Calculations on Pt<sub>2</sub>AgAu (space group #10) with HISS yield a density of states within about 0.2 eV of the Fermi level of 0.316 states/eV per atom and a mean Fermi velocity of 9.367 10⁵ m/s.
Calculations on Hf<sub>3</sub>Mo (space group #71) (lattice parameters set to Ti<sub>3</sub>Mo values) with DFT (PBEsol) yield a density of states within about 0.2 eV of the Fermi level of 1.025 states/eV per atom and a mean Fermi velocity of 4.455 10⁵ m/s.
With DFT-LDA, we obtain for LaInO (space group #129) (remark: doubtful) a density of states within about 0.2 eV of the Fermi level of 0.490 states/eV per atom.
With optB88-vdW, we obtain for InMg<sub>5</sub> (space group #123) a density of states within about 0.2 eV of the Fermi level of 0.430 states/eV per atom.
With OFR2, we obtain for Zr<sub>4</sub>Pt<sub>2</sub>CN (space group #164) a density of states within about 0.2 eV of the Fermi level of 0.696 states/eV per atom.
Calculations on Zr<sub>3</sub>TaSi<sub>4</sub> (space group #6) with DFT (PBEsol) yield a density of states within about 0.2 eV of the Fermi level of 0.398 states/eV per atom, a shear modulus (Hill average) of 102.2 GPa, a Young's modulus (Hill average) of 254.2 GPa, a Poisson's ratio (Hill average) of 0.244, a longitudinal speed of sound in a polycrystal of 6.529 km/s and a transverse speed of sound in a polycrystal of 3.799 km/s.
With r2SCAN meta-GGA, we obtain for Zn<sub>5</sub>AuCu<sub>2</sub> (space group #139) (lattice parameters set to Pd<sub>5</sub>AuCu<sub>2</sub> values) a density of states within about 0.2 eV of the Fermi level of 0.238 states/eV per atom.
With mBEEF, we obtain for WO<sub>2</sub> (space group #225) (at 10 gigapascals) a density of states within about 0.2 eV of the Fermi level of 1.455 states/eV per atom and a mean Fermi velocity of 2.043 10⁵ m/s.
With r2SCAN meta-GGA, we obtain for YSc<sub>3</sub>Cu<sub>4</sub> (space group #123) a density of states within about 0.2 eV of the Fermi level of 0.612 states/eV per atom.
With HSE06 hybrid DFT, we obtain for NiSi (space group #59) a density of states within about 0.2 eV of the Fermi level of 0.203 states/eV per atom and a mean Fermi velocity of 7.480 10⁵ m/s.
With HSE06 hybrid DFT, we obtain for MgB (space group #166) a density of states within about 0.2 eV of the Fermi level of 0.147 states/eV per atom.
With HSE06 hybrid DFT, we obtain for Y<sub>2</sub>TiNbGe<sub>2</sub> (space group #115) (lattice parameters set to Sc<sub>2</sub>TiNbGe<sub>2</sub> values) a density of states within about 0.2 eV of the Fermi level of 0.405 states/eV per atom, a spin polarisation near the Fermi level of 37.07 % and a largest spin moment on one atom of 0.240 μB.
With LAK, we obtain for HfMg<sub>5</sub> (space group #65) a density of states within about 0.2 eV of the Fermi level of 0.579 states/eV per atom.
With HSE06 hybrid DFT, we obtain for ZrNbCN (space group #123) a density of states within about 0.2 eV of the Fermi level of 0.308 states/eV per atom and a mean Fermi velocity of 9.121 10⁵ m/s.
With optB88-vdW, we obtain for BaSrRhGe (space group R3m) a density of states within about 0.2 eV of the Fermi level of 1.120 states/eV per atom and a mean Fermi velocity of 1.928 10⁵ m/s.
Calculations on BaMgAuGa2 (space group Imm2) with r2SCAN meta-GGA yield a density of states within about 0.2 eV of the Fermi level of 0.450 states/eV per atom, a Drude plasma energy (mean over directions) of 4.357 eV and a resistivity times mean free path, ρλ (mean over directions) of 17.36 10⁻¹⁶ Ω m².
Calculations on Pb<sub>2</sub>Si<sub>5</sub>C (space group #35) with TASK yield a density of states within about 0.2 eV of the Fermi level of 0.243 states/eV per atom.
Calculations on AlB2 (space group P6/mmm) (-1.2% uniaxial strain along [11-20]) with DFT (PBEsol) yield a density of states within about 0.2 eV of the Fermi level of 0.124 states/eV per atom, an energy relative to the unstrained cell of 2.234 meV/atom and a uniaxial stress, positive in tension of -7.082 GPa.
With DFT (PBEsol), we obtain for Ca<sub>2</sub>CuGa (space group #225) a density of states within about 0.2 eV of the Fermi level of 0.641 states/eV per atom, a mean Fermi velocity of 5.885 10⁵ m/s, a shear modulus (Hill average) of 23.28 GPa, a Young's modulus (Hill average) of 59.25 GPa, an elastic constant C11 of 59.34 GPa and an elastic constant C12 of 35.44 GPa.
Calculations on ScNiCuAl (space group #216) with mBEEF yield a density of states within about 0.2 eV of the Fermi level of 0.553 states/eV per atom and a mean Fermi velocity of 4.995 10⁵ m/s.
With r2SCAN meta-GGA, we obtain for AuCuSb<sub>2</sub> (space group #38) a density of states within about 0.2 eV of the Fermi level of 0.314 states/eV per atom, a mean Fermi velocity of 8.139 10⁵ m/s, a Drude plasma energy (mean over directions) of 5.675 eV and a resistivity times mean free path, ρλ (mean over directions) of 16.03 10⁻¹⁶ Ω m².
Calculations on La<sub>2</sub>LiZnSi<sub>2</sub> (space group #187) with AM05 yield a density of states within about 0.2 eV of the Fermi level of 0.630 states/eV per atom.
Calculations on ZrPtAl (space group #194) with r2SCAN meta-GGA yield a density of states within about 0.2 eV of the Fermi level of 0.591 states/eV per atom.
Calculations on ZrMoS<sub>3</sub>Te (space group #156) with r2SCAN+rVV10 yield a density of states within about 0.2 eV of the Fermi level of 0.450 states/eV per atom.